formula; space group; functional; result; observed
BaSrI3; Cmc21; r2SCAN+rVV10; "density 4.81 g/cm³; energy above competing phases 28 meV/atom; cohesive energy 3.52 eV/atom"; -
Li5Rh3O8; R-3m; r2SCAN meta-GGA; "density 5.40 g/cm³; energy above competing phases 5 meV/atom; cohesive energy 4.49 eV/atom; states at Fermi level 0.06 per eV per atom"; -
CoNiPt2; P4/mmm; r2SCAN meta-GGA; "density 15.84 g/cm³; energy above competing phases -4 meV/atom; cohesive energy 5.33 eV/atom; states at Fermi level 0.72 per eV per atom"; -
KInBi2; Imm2; DFT (PBE); "density 6.15 g/cm³; energy above competing phases 40 meV/atom; cohesive energy 2.25 eV/atom; states at Fermi level 0.27 per eV per atom"; -
FeTiS2I2; Imm2; r2SCAN+rVV10; "density 4.58 g/cm³; cohesive energy 4.02 eV/atom"; -
CoFeF6; P4/mmm; r2SCAN+U; "density 3.39 g/cm³; energy above competing phases 18 meV/atom"; -
ThRe3C2; P6/mmm; r2SCAN meta-GGA; "density 16.65 g/cm³; energy above competing phases 423 meV/atom; cohesive energy 7.13 eV/atom; states at Fermi level 0.68 per eV per atom"; -
HClO; I-4; r2SCAN+D4; "density 1.37 g/cm³; energy above competing phases 191 meV/atom"; -
Sr7V2H2O9; Immm; r2SCAN meta-GGA; "density 4.99 g/cm³; energy above competing phases 17 meV/atom; cohesive energy 5.23 eV/atom"; -
Li4BO2I3; P21; DFT (PBE); "density 2.78 g/cm³; energy above competing phases 56 meV/atom; cohesive energy 3.93 eV/atom"; -
Mg2Si; Cmmm; DFT (PBE); "density 2.23 g/cm³; energy above competing phases 218 meV/atom; cohesive energy 2.46 eV/atom; states at Fermi level 0.44 per eV per atom"; Mg2Si (Fm-3m): density 1.98 g/cm³ (300 K)
Mg2Ru5Sn2Sb; Cm; r2SCAN meta-GGA; "density 9.65 g/cm³; cohesive energy 4.57 eV/atom; states at Fermi level 0.529 per eV per atom"; -
PtAl2Cl2; P-3m1; r2SCAN+rVV10; "density 4.24 g/cm³; cohesive energy 4.30 eV/atom; states at Fermi level 0.151 per eV per atom"; -
BaMgPb; P4/nmm; r2SCAN meta-GGA; "density 5.98 g/cm³; cohesive energy 2.83 eV/atom; states at Fermi level 0.08 per eV per atom"; -
monoclinic BaBiO3; C2/m; r2SCAN meta-GGA; "density 7.90 g/cm³; cohesive energy 4.56 eV/atom"; BaBiO3 (orthorhombic): density 7.88 g/cm³
NaNi2P2; I4/mmm; r2SCAN+rVV10; "density 5.01 g/cm³; cohesive energy 4.19 eV/atom; states at Fermi level 0.50 per eV per atom"; -
LaYMn2O6; R3; r2SCAN+U; "density 6.10 g/cm³; energy above competing phases 46 meV/atom"; -
ordered KW1.5Mo1.5Se3; P-6; r2SCAN+rVV10; "density 7.27 g/cm³; energy above competing phases -3 meV/atom; cohesive energy 5.10 eV/atom"; -
Na2UO4; Cmmm; r2SCAN meta-GGA; "density 5.11 g/cm³; energy above competing phases 56 meV/atom; cohesive energy 5.47 eV/atom"; density 5.71 g/cm³ (orthorhombic)
UB2O6; C2; r2SCAN+rVV10; "density 5.25 g/cm³; cohesive energy 6.85 eV/atom"; UB2O6 (C2/c): density 5.1 g/cm³ (calculated from X-ray cell, X-ray diffraction)
Li2PtGa; F-43m; DFT (PBE); "density 8.28 g/cm³; energy above competing phases -124 meV/atom; cohesive energy 3.50 eV/atom; states at Fermi level 0.35 per eV per atom"; -
RbMnCrS2; I-4m2; r2SCAN meta-GGA; "density 3.47 g/cm³; cohesive energy 3.49 eV/atom"; -
Cs2MgTiSe4; Fddd; DFT (PBE); "density 3.59 g/cm³; energy above competing phases -21 meV/atom; cohesive energy 3.64 eV/atom"; -
K2Zn3S4; Ibam; DFT (PBE); "density 3.14 g/cm³; cohesive energy 2.89 eV/atom"; -